First-principles data

compound, space group, case, functional, remark, result
Cu3BiTe4, P-43m, -, MACE-MPA-0 (machine-learned potential), -, polycrystalline longitudinal sound velocity 2.864 km/s; transverse wave speed cT in a polycrystalline solid 1.132 km/s; Debye temperature from elastic constants 123.6 K
cubic ReNiSn, F-43m, -, PET-OMat-S (machine-learned potential), -, polycrystalline longitudinal sound velocity 4.188 km/s; transverse wave speed cT in a polycrystalline solid 1.892 km/s; Debye temperature from elastic constants 245.8 K
cubic Sr3SnSe, Pm-3m, -, PET-MAD-S 1.6 (machine-learned potential), -, polycrystalline longitudinal sound velocity 4.056 km/s; transverse wave speed cT in a polycrystalline solid 2.294 km/s; Debye temperature from elastic constants 223.8 K
cubic LiPt3, Pm-3m, keeping the ErPt3 lattice, PBEsol, -, polycrystalline longitudinal sound velocity 3.062 km/s; transverse wave speed cT in a polycrystalline solid 1.803 km/s; Debye temperature from elastic constants 233.4 K
cubic ScLi4Sn, F-43m, -, SevenNet-0 (machine-learned potential), -, polycrystalline longitudinal sound velocity 4.182 km/s; transverse wave speed cT in a polycrystalline solid 1.738 km/s; Debye temperature from elastic constants 226.4 K
tetragonal Ta4FeIr3, I4/mmm, -, PBEsol, doubtful, polycrystalline longitudinal sound velocity 4.679 km/s
SrFeAl2, Cmcm, -, PBEsol, not the ground state, polycrystalline longitudinal sound velocity 4.808 km/s; transverse wave speed cT in a polycrystalline solid 2.775 km/s; Debye temperature from elastic constants 335.3 K
MgZnLa2In2, Cmcm, -, PBEsol, doubtful: it relaxed to a cell whose proportions differ from the given one's by over 8%, polycrystalline longitudinal sound velocity 3.577 km/s; transverse wave speed cT in a polycrystalline solid 1.901 km/s; Debye temperature from elastic constants 211.9 K